Simulation summary

According to PBEsol on r²SCAN geometries, Nb migration by the vacancy mechanism in Nb (Im-3m) (self-diffusion) has a diffusion activation energy at the equilibrium vacancy concentration of 3.43 eV. At the PBEsol level, perovskite SrTiO3 with 1 Ba for Sr in 4 formula units ((111) film at +2% biaxial strain, space group Pm, pseudocubic axes a ≤ b ≤ c, single domain at 0 K and fixed strain) (remark: the same calculation in r2SCAN+rVV10 missed its lab check; for one orientation of the dopants; the cell is polar, so this may be a frozen ferroelectric's response; omits the quantum motion that keeps real SrTiO3 non-polar) shows a smallest eigenvalue of the static dielectric tensor of 44.8, an intermediate principal static dielectric constant of 73.2 and a max. principal static k-value of 129. At the r²SCAN level, InP (F-43m) with S on 6.25% of the P sites (1.2×10²¹ cm⁻³) (periodic array of neutral dopants, at the undoped r2SCAN+rVV10 lattice, no spin-orbit coupling) (remark: not checked against measurements) shows a dopant scattering strength for electrons 0.81 eV from the band edge at scattering vector 1.07 Å⁻¹, as rms matrix element times cell volume of 55 eV Å³. At the HSE06 on r²SCAN geometries level, a Ga atom (bonded to 4 O; 3.39 Å from the defect) at an O vacancy (charge 0; the missing O was bonded to 3 Ga; nearest metals Ga at 1.6 Å, Ga at 1.7 Å, Ga at 2.4 Å, Ga at 2.8 Å and Zn at 3.1 Å) in amorphous Ga-Zn-O with Ga:Zn = 2:1 (remark: such values missed their lab check; a learned potential made the glass; includes a lasting rearrangement of the glass) shows a C_Q(⁷¹Ga) of 17.1 MHz. At the binary-encounter-Bethe (BEB) theory on Hartree-Fock orbitals with an ωB97M-V threshold level, gaseous CHF2 (name: difluoromethyl radical) (remark: not checked against measurements) shows a total cross section for ionization by electron impact at 70 eV of 3.63 Å², a total cross section for ionization by electron impact at 100 eV of 3.91 Å², a total cross section for ionization by electron impact at 200 eV of 3.60 Å², a total cross section for ionization by electron impact at 500 eV of 2.38 Å² and a total cross section for ionization by electron impact at 1000 eV of 1.51 Å². At the HSE06 level, a Si–vacancy defect pair (SiAl–VO) in theta-Al2O3 (in its lowest form at each charge) (remark: not checked against measurements) shows a relaxation volume in charge state 0 of -2.7 Å³. According to optB88-vdW//r²SCAN+rVV10, the reaction OH* + nPrCOOH → C4H7O2* + H2O (nPrCOOH = butanoic acid) on amorphous HfO2 with 6.7 OH/nm² (1.19 nm² cell) (remark: not checked against measurements; one patch of a glass that a learned potential made; other bonds change too) has a reaction energy to the adsorbed products, relative to the separated reactants of -1.58 eV, a ΔE, separated reactants → separated products of -0.55 eV and a gaseous product desorption energy of 1.04 eV. According to HSE06 on r²SCAN geometries, an In atom (bonded to 5 O; 3.32 Å from the defect) at interstitial H (charge -1; as H on metal; nearest metals Zn at 1.7 Å, In at 2.2 Å, In at 2.2 Å, Ga at 2.9 Å and In at 3.3 Å) in amorphous InGaZnO4 of low density (4.75 g/cm³) (remark: such values missed their lab check, which had only other elements; a learned potential made the glass; usually not the lowest form at this charge; includes a lasting rearrangement of the glass) has a ¹¹⁵In C_Q of -184 MHz. According to RPBE//rev-vdW-DF2, the reaction RuO(OH)* → RuO2* + H* on Ru(10-11) (remark: this method puts whole depositions too far uphill) has a reaction energy with each species adsorbed separately of -0.21 eV. At the LDA level, polar orthorhombic ZrO2 (space group 29) with cation-site Zn at 6.25% and compensating O vacancies on 3.12% of the O sublattice (stress-free, one quasi-random Zr30Zn2O62 cell, uniform polarization reversal through the tetragonal structure) (remark: the same calculation in r2SCAN+rVV10 missed its lab check; real films switch at far lower fields) shows an intrinsic coercive field from the maximum slope of the switching path, forward of 6.4 MV/cm and an intrinsic E_c from the steepest slope of the path (backward) of 7.8 MV/cm. According to LDA, layered hexagonal Zn0.67Mg0.33O (layers constrained to be planar) doped with 4.17% Na on the cation sublattice and charge-compensated by 2.08% vacancies on the O sublattice (stress-free, one quasi-random Zn30Mg16Na2O47 cell) (remark: not checked against measurements) has a cell length a of 3.427 Å and a unit-cell edge c of 4.286 Å. At the r²SCAN + a Boltzmann size-effect model level, purple plague (AuAl2) (Fm-3m) ((111) top surface, current along [10-1], single crystal with fully diffuse surfaces) (remark: not checked against measurements; its bulk resistivity comes from a calculation that missed its lab check) shows a thin-film resistivity at 295 K and 5 nm thickness of 17.8 uOhm cm, a thin-film resistivity at 295 K and 10 nm thickness of 11.8 uOhm cm and a thin-film resistivity at 295 K and 20 nm thickness of 8.71 uOhm cm. According to r²SCAN, the recoil ejection of SiCl from the surface of Cl-terminated Si(111) (one Cl per surface Si atom) (kick 25° from the outward normal at a random open azimuth to the group SiCl as a whole, which has 3 Si-Si bonds to the surface and whose Si lies 2.06 Å below the highest atom, 1.15 nm² cell at 0 K) (remark: this method missed its lab check on differences between elements' cohesive energies) has a neutral SiCl removal energy at frozen geometry of 6.14 eV. According to r²SCAN, a Zn atom (bonded to 4 O; 2.95 Å from the defect) at an O vacancy holding one H (charge +1; as H on metal; the missing O was bonded to 2 In, 1 Ga and 1 Zn; nearest metals In at 2.1 Å, Zn at 2.2 Å, In at 2.2 Å, Ga at 2.5 Å and Zn at 3.0 Å) in amorphous In-Ga-Zn oxide (In:Ga:Zn = 2:1:1) (remark: such values missed their lab check; a learned potential made the glass) has a ⁶⁷Zn quadrupolar coupling constant C_Q of 22.8 MHz and an asymmetry parameter η of the electric field gradient tensor of 0.74. According to r²SCAN, a substitutional Cu impurity (CuMo) in Mo (Im-3m) (remark: the same calculation in PBEsol missed its lab check) has a trace of the relaxation volume tensor of -3.2 Å³, a slope of the defect formation energy versus biaxial strain in the (110) plane (tensile positive) of 61 meV/% and a ∂E_form/∂ε for [100] uniaxial loading with free lateral relaxation, tensile strain positive of 28 meV/%. At the RPBE level, Rh (Fm-3m) (under a constant hydrostatic pressure of 8 GPa, in tension along [100], other stresses relaxed, stress and strain counted from the hydrostatic state) (remark: past the first instability in r2SCAN) shows a true stress in tension at 27.5% strain of 37.9 GPa, a true stress in tension at 30% strain of 38.4 GPa, a true stress in tension at 32.5% strain of 38.6 GPa, a true stress in tension at 35% strain of 38.5 GPa, a true stress in tension at 37.5% strain of 38.1 GPa and a true stress in tension at 40% strain of 37.5 GPa. According to rev-vdW-DF2, an ordered monolayer of the phosphonic acid C12H27O3P (R-PO(OH)2 → RPO3H* + ½ H2, R = dodecyl) on bare Cu(100) (5.26 molecules per nm², 2 per cell) (remark: a proton has passed between the heads, so the equation gives their average form) has a n(gauche) for the tail bonds of 0 per cell, an average number of bonds to the surface of 2.5 per molecule and a mean bond length between adsorbate O and surface Cu of 2.03 Å. At the harmonic transition-state theory on optB88-vdW//rev-vdW-DF2 level, the reaction SiI3N(C(CH3)(NCH3))(CH3)* → SiI2N(C(CH3)(NCH3))(CH3)* + I* on Si-terminated NiSi2(111) (remark: the same calculation in rev-vdW-DF2 missed its lab check on barriers; a lower, chelated state may have been missed) shows a log10 of the forward rate coefficient in s⁻¹ at 200 °C of 12.5, a log10 of the forward rate coefficient in s⁻¹ at 300 °C of 12.5 and a log10 of the forward rate coefficient in s⁻¹ at 400 °C of 12.5. According to rev-vdW-DF2, hexagonal HfB2 has a minimum B-B distance of 1.811 Å, a minimum B-Hf distance of 2.511 Å and a minimum Hf-Hf distance of 3.136 Å. According to ωB97M-V//ωB97X-D3(BJ), the dissociation of CoCl2(OH2) into CoCl(OH2) and Cl in the gas phase (remark: not checked against measurements) has an energy required to break the bond at T = 0 K of 3.75 eV. According to r²SCAN-D4//ωB97X-D3(BJ), Cl-atom loss on electron ionization of gaseous AlCl(NCO) (products: Al(NCO)⁺ + Cl + 2 e⁻) (remark: not checked against measurements) has a reaction threshold energy from thermochemistry at 0 K of 12.24 eV. At the HISS level, an O vacancy near the interface of monoclinic HfO2(001) on amorphous SiO2 (0.2 Å into the monoclinic HfO2 from interface 1, total charge 0, reaction: the O vacancy + H2 → 2 H on its cations) (remark: one path at one site in one model; not checked against measurements) shows an E_TS − E_IS of 0.85 eV, a barrier height for the reverse reaction of 1.94 eV and a total-energy change from initial to final state of -1.09 eV. According to optB88-vdW//r²SCAN+rVV10, the reaction Ru(tmm)(CO)3 → Ru(tmm)(CO)2* + CO (Ru(tmm)(CO)3 = tricarbonyl(trimethylenemethane)ruthenium) at a full inhibitor layer of HCOOH (bound by HCOOH + OH* → CHO2* + H2O; 1.4 per nm²) on methyl-functionalized amorphous SiO2 (model of SiOCH) with 2.8 Si-CH3/nm² and 1.4 OH/nm² (1.45 nm² cell) (remark: not checked against measurements; an unconfirmed saddle; one patch of a glass that a learned potential made; the slab may have a lower form) has a ΔE‡ relative to the separated reactants of 1.02 eV, an energy barrier with respect to the adsorbed state of 1.68 eV and an E_TS(inhibited) − E_TS(uninhibited), each at its best site of 0.07 eV. At the CCSD(T)//ωB97X-D3(BJ) level, the gas-phase ion-pair formation e⁻ + CF3C≡CF → CF3CC⁺ (rearranged) + F⁻ + e⁻ (parent molecule: tetrafluoropropyne) (remark: not checked against measurements) shows a reaction threshold energy from thermochemistry at 0 K of 12.39 eV.